Computed values

At the scalar-relativistic MP2 level, a neutral F atom interacting with a neutral Nb atom in vacuum (lowest state found, head-on (180° c.m. scattering), c.m. energies) (remark: not checked against measurements) shows a distance of closest approach (at 1 eV) of 1.371 Å, a distance of closest approach (at 3 eV) of 1.330 Å, a distance of closest approach (at 10 eV) of 1.228 Å, a distance of closest approach (at 30 eV) of 1.069 Å, a distance of closest approach (at 100 eV) of 0.851 Å and a distance of closest approach (at 300 eV) of 0.659 Å.
According to rev-vdW-DF2, the bond scission of adsorbed Co(PF3)3 that gives Co(PF3)2* and PF3* on the Si-terminated (111) surface of CoSi2 (remark: this method puts whole depositions too far uphill) has a reaction energy (each species adsorbed separately) of -1.08 eV.
According to PBE0-D3(BJ)//ωB97X-D3(BJ), the gas-phase dissociation Cu(acac)(NCMe) → Cu(NCMe) + acac (NCMe: acetonitrile, acac: acetylacetonato) (remark: not checked against measurements) has a bond dissociation energy at 0 K of 4.08 eV.
According to RPBE, a 5-atom Ir cluster on Mo(110) (unreacted with the surface) (remark: the same calculation in r2SCAN+rVV10 missed its lab check) has an energy of the heaped or upright form less the flat-lying form of 2.65 eV.
According to r2SCAN+rVV10, the reaction Ge2H6(g) → GeH3* + GeH3* (dissociative adsorption; the two halves go to the two atoms of one dimer) at whichever two nearby dimer atoms give the lowest path (bare Ge and bare Ge) on clean germanium (001) 2×1 surface under an equibiaxial in-plane strain of +1.5% (2.64 nm² simulation cell) has a length of the new Ge-Ge bond in the product (shorter of two) of 2.42 Å and a length of the new Ge-Ge bond in the product (longer of two) of 2.42 Å.
At the ωB97M(2)//PBE0-D3(BJ) level, the gas-phase reaction Ba(NMe2)2 → BaH(NMe2) + MeN=CH2 (remark: not checked against measurements) shows a reaction enthalpy at 298 K of 171.2 kJ/mol.
According to RPBE//rev-vdW-DF2, Cu(111) with adsorbed CHC(O)CF2O (remark: the same calculation in rev-vdW-DF2 missed its lab check) has a formation energy (against CH4(g), H2O(g), HF(g) and H2(g)) of 8.03 eV.
At the PBEsol level, AlB2 (P6/mmm) (remark: not checked against measurements) shows a product ρλ of resistivity and mean free path (constant mean free path, along a) of 10.8 ×10⁻¹⁶ Ω m², a product ρλ of resistivity and mean free path (constant mean free path, along c) of 6.73 ×10⁻¹⁶ Ω m² and a product ρλ of resistivity and mean free path (constant mean free path, averaged over directions) of 8.97 ×10⁻¹⁶ Ω m².
At the PBEsol ΔSCF on r2SCAN geometries level, As_Si–N_C in 4H-SiC (4H polytype, charge 0, on the Si site with 4 C at 1.88 to 1.89 Å and the C site with 4 Si at 1.88 to 1.90 Å, atom: N with 3 Si at 1.73 to 1.77 Å, part of the defect) (remark: such values missed their lab check) shows a core-level N 1s binding-energy shift (relative to N on C's site at charge +1) of -2.36 eV.
At the PBE0-D3(BJ) on r2SCAN+rVV10 geometries level, one CO2 molecule in a-SiN:H with 20 at.% H (Si44N62H26 model) (remark: not checked against measurements; the glass is a bond-switching model; for the intact gas, which may also react with the glass) shows a solution energy at the lowest site (from the free gas, negative if bound, median over 5 cells) of -0.18 eV.
According to scalar-relativistic LDA, an isolated pair of neutral Al and Sn atoms (lowest electronic state found, relative to the separate atoms) (remark: not checked against measurements) has an interaction energy (0.6 Å apart) of 707.4 eV, an interaction energy (0.7 Å apart) of 438.5 eV, an interaction energy (0.8 Å apart) of 272.9 eV, an interaction energy (0.9 Å apart) of 168.2 eV, an interaction energy (1 Å apart) of 105.6 eV and an interaction energy (1.1 Å apart) of 67.83 eV.
At the harmonic transition-state theory on RPBE//rev-vdW-DF2 level, the reaction CH3CH2CH* → CH3CH2C* + H* on Al-terminated RuAl(100) shows a log10 of the forward rate constant in s⁻¹ (200 °C) of -3.7, a log10 of the forward rate constant in s⁻¹ (300 °C) of -0.8, a log10 of the forward rate constant in s⁻¹ (400 °C) of 1.3 and a log10 of the backward rate constant in s⁻¹ (300 °C, per site at unit coverages) of 5.3.
According to scalar-relativistic ωB97M-V, a neutral Sc atom interacting with a neutral Cu atom in vacuum (most stable electronic state found, E = 0 for the dissociated atoms) (remark: not checked against measurements) has an interaction energy (1.1 Å apart) of 45.67 eV, an interaction energy (1.2 Å apart) of 28.55 eV, an interaction energy (1.3 Å apart) of 17.89 eV, an interaction energy (1.4 Å apart) of 11.30 eV, an interaction energy (1.5 Å apart) of 7.190 eV and an interaction energy (1.6 Å apart) of 4.567 eV.
At the PBEsol + Landauer transport level, the bcc Mo(110) / 29 O atoms per nm² / hcp Ru(0001) junction (bottom-to-top order, 14:15 surface-cell match, maximum strain 1.4%, 11° twist between close-packed rows of successive crystals) (remark: the same calculation in r2SCAN missed its lab check on sharp joins of pure metals; an idealized interface; its magnetic state is unsure; a lower structure may exist) shows a specific resistance of 7.44 fΩ m², a mean electron reflection probability (incident from the lower Mo) of 89.9 %, a mean electron reflection probability (incident from the upper Ru) of 92.6 % and a Landauer conductance per area of 0.1227 ×10¹⁵ S/m².
According to harmonic transition-state theory on optB88-vdW//rev-vdW-DF2, the elementary step SiH2F2* + * → SiH2F* + F* on Mo3Si(110) with Si termination (remark: the same calculation in rev-vdW-DF2 missed its lab check on barriers) has a log10 of the forward rate constant in s⁻¹ (200 °C) of 5.3, a log10 of the forward rate constant in s⁻¹ (300 °C) of 6.6, a log10 of the forward rate constant in s⁻¹ (400 °C) of 7.5, a log10 of the backward rate constant in s⁻¹ (300 °C, per site at unit coverages) of 9.6 and a log10 of the reaction probability per collision from the gas (300 °C) of -0.1.
At the HSE06 on r2SCAN+rVV10 geometries level, a free-standing (001) film of 6 cation layers cut from polar orthorhombic (Pca21) Hf0.5Zr0.5O2 (polar axis c, Hf and Zr in alternate planes, with 1 × (O added as a peroxide) on each face per 26 Å² cell, faces named by its polarization as cut) (remark: not checked against measurements; the film left that phase as it relaxed, and what it became depends on the search) shows an excess energy per surface area (mean of both faces, relative to the crystal and free O2 at 0 K) of 1.492 J/m², an energy relative to the bulk monoclinic (P21/c) phase and free O2 at 0 K of 477.6 meV per cation and a vacuum level at the polarization's positive face minus that at its negative face of 0.00 eV.
At the r²SCAN level, an O atom in an interstitial site of the asymmetric 86° (8 -9 1 5)/(4 -3 -1 -15) GB in hcp Ru (143 sites prescreened with a machine-learned potential, this one at rank 89 from the most stable, 0.97 solute atoms per square nanometre) (remark: not checked against measurements; may depend on the cell's size) shows a segregation energy from its most stable site in bulk Ru (negative if bound) of -0.84 eV.
At the ωB97M-V//ωB97X-D3(BJ) level, the gas-phase dissociation AlH(iPr)⁺ → AlH + iPr⁺ (remark: not checked against measurements) shows a dissociation energy at 0 K of 2.31 eV.
According to PBE0-D3(BJ)//ωB97X-D3(BJ), the AsH(OH) + H⁺ + 2e⁻ channel in the electron ionization of gas-phase AsH2(OH) (remark: not checked against measurements) has a thermochemical threshold energy at 0 K of 16.46 eV.
At the ωB97M-V//ωB97X-D3(BJ) level, the gas-phase dissociative electron attachment e⁻ + InMe(O2CH) → In(O2CH) + CH3⁻ (remark: not checked against measurements) shows a thermochemical threshold energy at 0 K of 0.69 eV.
According to transition-state theory with Eckart tunneling on PW6B95-D3(BJ)//ωB97X-D3(BJ), the gas-phase reaction SiCl(CH3)3 + B(OH)(OSiH3)2 → Si(CH3)3(OB(OSiH3)2) + HCl (second reactant: a molecular model of boron's hydroxyl; surface modeled: silica) (remark: not checked against measurements) has a log10 of the rate constant in cm³ molecule⁻¹ s⁻¹ (100 °C, high-pressure limit) of -32.4, a log10 of the rate constant in cm³ molecule⁻¹ s⁻¹ (200 °C, high-pressure limit) of -28.8, a log10 of the rate constant in cm³ molecule⁻¹ s⁻¹ (300 °C, high-pressure limit) of -26.5 and a log10 of the rate constant in cm³ molecule⁻¹ s⁻¹ (400 °C, high-pressure limit) of -24.8.
According to scalar-relativistic Hartree-Fock, a neutral Cl atom interacting with a neutral Zr atom in vacuum (most stable electronic state found, E = 0 for the dissociated atoms) (remark: not checked against measurements) has an interaction energy (0.6 Å apart) of 733.4 eV, an interaction energy (0.7 Å apart) of 460.1 eV, an interaction energy (0.8 Å apart) of 299.4 eV, an interaction energy (0.9 Å apart) of 195.8 eV, an interaction energy (1 Å apart) of 126.9 eV and an interaction energy (1.1 Å apart) of 83.72 eV.
At the LDA level, Al-doped monoclinic Hf0.5Zr0.5O2 (P21/c) with 6.25% of cation sites doped, charge-compensating O vacancies on 1.56% of O sites and uncompensated O vacancies on a further 1.56% (cell and ions relaxed to zero stress, single Hf15Zr15Al2O62 SQS cell) (remark: not checked against measurements) shows an energy relative to the polar Pca21 phase of -16.8 meV per formula unit.
At the transition-state theory on r2SCAN-D4//PBE0-D3(BJ) level, the gas-phase reaction SnH3(OEt) → SnH3(OH) + C2H4 (remark: not checked against measurements) shows a log10 of the high-pressure rate constant in s⁻¹ (200 °C) of -12.6, a log10 of the high-pressure rate constant in s⁻¹ (300 °C) of -7.9 and a log10 of the high-pressure rate constant in s⁻¹ (400 °C) of -4.6.